Ni6TiSiGe3 (P-6m2)
functional: r2SCAN
heat of formation: -0.4 eV atom⁻¹

Ca₂Pd₃Zn (R3̄m), neutral Pd_Zn, 24-atom host supercell, chemical potentials taken from the elemental phases
functional: LAK
remark: doubtful: it includes the strain energy of another functional's geometry
defect formation enthalpy ΔHf: 0.1 eV

Th2S3-type dititanium trioxide (Pnma), Hf_Ti (site 2 of 2), 1-in-16 replacement
functional: r2SCAN+rVV10
calculated energy gap between occupied and unoccupied states: 0.179 eV

SrNi₄O₈ (R3̄m), N_O (site 2 of 2), 1-in-16 replacement
functional: PBEsol
density of states N(E) averaged over approximately EF ± 0.4 eV: 0.527 states/eV per atom
near-EF spin polarization: 39.04 %
total magnetic moment per cell: 2.916 Bohr magnetons
maximum spin magnetic moment on a single atom: 0.880 Bohr magnetons

Au₃Ag(100) slab (I4/mmm), d_slab = 6.1 Å
functional: mBEEF
remark: doubtful: it includes the strain energy of another functional's geometry
surface energy per unit area: 0.9 J/m^2

Cu3Al4 (R3m)
functional: PET-OMat-S (machine-learned potential)
Hill-averaged shear modulus GH: 35.47 GPa
Hill-averaged Young's modulus: 95.74 GPa
stiffness matrix element C11: 146.6 GPa
stiffness matrix element C12: 81.84 GPa
stiffness matrix element C13: 82.66 GPa
stiffness matrix element C33: 169.4 GPa

La3Bi2Se (P-3m1)
functional: r2SCAN
remark: without LO-TO splitting
highest optical phonon frequency at Γ: 146 cm-1

IrPd₂Zn₅ (I4/mmm)
functional: PBEsol
density of states N(E) averaged over approximately EF ± 0.2 eV: 0.259 states/eV per atom
Hill-averaged shear modulus GH: 62.78 GPa
Hill-averaged Young's modulus: 167.4 GPa
stiffness matrix element C11: 222.8 GPa
stiffness matrix element C12: 137.8 GPa
stiffness matrix element C13: 143.3 GPa

TiV2Co9 (P4/mmm), Nb substituting for V, 1 in 8
functional: r2SCAN
substitutional energy: 0.2 eV

Mg₃WPt₁₂ (P4/mmm), Sn_Mg (site 1 of 2), 1-in-6 replacement
functional: r2SCAN
remark: doubtful
substitutional energy: 0.7 eV

Ba₂CuSi₂O₇ (P4̄2₁m)
functional: PBEsol
net magnetic moment μ: 0.1 μB per atom

Ga₆Te₂Se₃S (Cm), 2D sheet, number of layers: 2
functional: rev-vdW-DF2
remark: doubtful
electron affinity χ: 4.4 eV

NaPrTiO4 (P4/nmm)
functional: r2SCAN
net magnetic moment μ: 0.3 μB per atom

ZnCdHg2Te4 (P-42m)
functional: PBEsol
remark: doubtful: the gap is so narrow that the bands may be crossed or inverted
calculated energy band gap: 0.1 eV

SrMgIrO6 (P312), (11-20) surface, 5.2 Å film
functional: PBEsol
E_vac − EF: 5.8 eV

Sc₂Ni₃Zn (P6₃/mmc)
functional: PBEsol
min. optical phonon freq. at Γ (imag. as negative): 88.11 cm-1